First-principles data

| formula | space group | case | functional | remark | result |
|---|---|---|---|---|---|
| rhombohedral AlLaO3 | - | substitutional Si impurity at the Al site paired with H at an interstitial site, charge 0, C1 symmetry, local vibrational mode: the highest of 3 | r2SCAN meta-GGA | may depend on the cell's size and k-points | ν_harm 1569 1/cm; harmonic wavenumber with deuterium substituted for the hydrogen atom of the defect 1118 1/cm |
| zinc-blende GaAs | F-43m | C on As's site next to Se on As's site, charge 0, Cs symmetry, local vibrational mode: the highest of 3, mainly a stretch of Ga-C | RPBE at r2SCAN's lattice | - | harmonic vibrational frequency (64-site supercell, single k-point) 575 1/cm |
| 4H-CSi | - | Si antisite on the C site paired with a missing C atom, 4H polytype, charge +1, C1 symmetry, local vibrational mode: the 2nd highest of 2, in a phonon gap | r2SCAN meta-GGA | its lab check passed, but had no case like this | ν_harm 648 1/cm |
| W(110) with O occupying threefold hollows at half-monolayer coverage, (2×1) | - | band of the antisymmetric deformation of CH3 bonded to Si (6 modes per cell) at the reacting site after the step SiMe3(NMe2) → SiMe3* + NMe2*, lateral cell size 1.1 nm² | r2SCAN+rVV10 | such values missed their lab check in r2SCAN+rVV10; the product may have lower forms | harmonic vibrational frequency (intensity-weighted average) 1447 1/cm; harmonic frequency with H replaced by D 1042 1/cm |
| Q³ α-cristobalite SiO2(101) surface (4.9 SiOH nm⁻²) | - | band of the O-H stretch of weakly hydrogen-bonded OH bonded to Si (2 modes per cell) at the reacting site before the step O-HfCl3* + H2O2 → O-HfCl2(OOH)* + HCl (earlier: HfCl4 binds at O-H and loses Cl as HCl), lateral cell size 1.6 nm² | HSE06-D3(BJ) | such values missed their lab check in r2SCAN+rVV10 | harmonic vibrational frequency (intensity-weighted average) 3855 1/cm |
| a-InGaZnO4 (6.9 OH/nm²) | - | gain peak (mostly the bend of OH bonded to Al, Ga and In) in the infrared difference spectrum (after less before, reacting groups only, field normal to the surface, 20 cm-1 line width) of the step O-H* + O-AlMe2* → (O)2AlMe* + CH4 (earlier: AlMe3 monomer binds at O-H and loses Me as CH4), lateral cell size 1.2 nm² | r2SCAN+rVV10 | such values missed their lab check in r2SCAN+rVV10; one small patch, and a learned potential made the glass; noisy force constants; the product may have lower forms | ν̃_harm 1161 1/cm |
| adsorbate-free Rh(111) | - | band of the rock of CH3 bonded to C (mixed with the twist of CH2 bonded to C and Rh; the 4th highest in wavenumber of 4 such; one mode per cell) at the reacting site after the step ZnEt2 → ZnEt* + Et*, lateral cell size 1.0 nm² | rev-vdW-DF2 | such values missed their lab check in r2SCAN+rVV10; the product may have lower forms | ν̃_harm 848 1/cm |
| 2×1-reconstructed (100) face of silicon with one hydrogen atom chemisorbed on every dimer atom | - | band of the skeletal bend at N bonded to two C and Hf (mixed with the symmetric N-C stretch of CH2 bonded to C and N; rock of CH3 bonded to C; the highest in wavenumber of 3 such; one mode per cell) at the reacting site after the step Si-H* + Hf(NEt2)4 → Si-Hf(NEt2)3* + HNEt2, lateral cell size 1.2 nm² | r2SCAN+rVV10 | the product may have lower forms | ν̃_harm 569 1/cm; harmonic frequency with H replaced by D 500 1/cm |
| (0001)-oriented β-Si3N4 with 6.0 NH2 and 6.0 NH surface species per nm² | - | band of the C-C stretch of CH3 bonded to C (mixed with the skeletal bend at C bonded to three C and Hf; one mode per cell) at the reacting site after the step N-H* + Hf(MeCp)2Me(OMe) → N-Hf(MeCp)2(OMe)* + CH4, lateral cell size 1.5 nm² | DFT (PBEsol) | such values missed their lab check in r2SCAN+rVV10; the product may have lower forms | ν̃_harm 629 1/cm |
| bare Ir(111) | - | band of the Al-C stretch of CH3 bonded to Al (mixed with the rock of CH3 bonded to Al; one mode per cell) at the reacting site before the step Cl* + AlMe2* → AlMe2Cl (earlier: AlMe2Cl monomer dissociates at its bond to Cl), 1.0 nm² cell | DFT (PBEsol) | such values missed their lab check in r2SCAN+rVV10 | ν̃_harm 655 1/cm |
| bare Ru(0001) | - | band of the Ru-C stretch of CH3 bonded to Al and Ru (mixed with the Al-C stretch of CH3 bonded to Al and Ru; one mode per cell) at the reacting site after the step AlMe3 → AlMe2* + Me*, 1.0 nm² cell | rev-vdW-DF2 | such values missed their lab check in r2SCAN+rVV10; the product may have lower forms | ν̃_harm 393 1/cm |
| uncovered InP(110) | - | band of the rock of CH3 bonded to Si (mixed with the antisymmetric Si-C stretch of CH3 bonded to Si; the 4th highest in wavenumber of 4 such; 2 modes per cell) at the reacting site after the step SiMe3(NMe2) → SiMe3* + NMe2*, lateral cell size 1.5 nm² | rev-vdW-DF2 | the product may have lower forms | harmonic vibrational frequency (intensity-weighted average) 689 1/cm |